First-principles data

Task: estimate the r²SCAN result for ZrGeO$_{4}$ in Cmmm.
Answer: CBM effective mass 0.40 mₑ

Task: estimate the GGA-PBEsol result for AuCuSn8 in C222.
Answer: density of states N(E) averaged over approximately E$_{F}$ ± 0.2 eV 0.447 states/eV per atom

Task: estimate the GGA-PBEsol result for NiAuSn$_{8}$ in C222.
Answer: density of states N(E) averaged over approximately E$_{F}$ ± 0.2 eV 0.423 states/eV per atom

Task: estimate the mBJ result for Mg3Y2As4 in P-43m (-0.75% biaxial strain in the (001) plane).
Answer: calculated smallest direct gap 2.135 eV